{"compound": "pristine (100) surface of TiN", "system": "reaction Hf(MeCp)2Me(OMe) → Hf(MeCp)2(OMe)* + Me* (Hf(MeCp)2Me(OMe) = methoxo(methyl)bis(methylcyclopentadienyl)hafnium), surface cell area 1.16 nm²", "method": "r²SCAN+rVV10", "remark": "crowded by its periodic images", "Bader charge of the reacting Ti atom at the transition state [e]": 1.81, "Bader charge of the reacting Hf atom at the transition state [e]": 2.13, "Bader charge of the reacting C atom at the transition state [e]": -0.42}
{"compound": "diamond cubic Si", "space_group": "Fd-3m", "system": "Al on Si's site next to interstitial C, charge 0, spin 1/2, about C2v symmetry, nucleus: Si with 4 Si at 2.34 to 2.36 Å, 5.26 Å from the atom with the most spin, mean of 4 alike", "method": "DD-PBE0 on HSE06 geometries", "local spin population from Voronoi analysis [electrons]": 0.013}
{"compound": "VOCl₃ + N₂H₄ → V(NH₂NH)(OH)Cl₃ (addition, gas phase)", "method": "transition-state theory with Eckart tunneling on PW6B95-D3(BJ)//ωB97X-D3(BJ)", "remark": "not checked against measurements; may be far slower at low pressure", "log10 k_HPL at 100 °C (k in cm³/molecule/s)": -26.1, "log10 k_HPL at 200 °C (k in cm³/molecule/s)": -23.9, "log10 k_HPL at 300 °C (k in cm³/molecule/s)": -22.4, "log10 k_HPL at 400 °C (k in cm³/molecule/s)": -21.3}
{"compound": "aqueous [GeCl₃(OH)₂]⁻ ion", "system": "trigonal bipyramid, spin singlet", "method": "B3LYP-D4/C-PCM with 12 explicit outer waters", "average germanium–chlorine bond length [Å]": 2.307, "mean bond length ⟨Ge–OH⟩ [Å]": 1.798, "number of solute–outer water hydrogen bonds with the solute as donor": 2, "number of hydrogen bonds accepted from outer-sphere water molecules": 5}